Compound & Symmetry & Case & Method & Net magnetic moment [μB/atom] & experiment \\
\hline
Fe3Al & I4/mmm & -3% biaxial strain in the (001) plane & DFT (PBEsol) & 1.50 & unstrained Fe3Al (Fm-3m): saturation moment per atom 1.3 μB \\
Mg$_{2}$NiGaO$_{6}$ & R3, No. 146 & +1% biaxial strain in the (0001) plane, other dimensions held & vdW-DF2 & 0.10 & - \\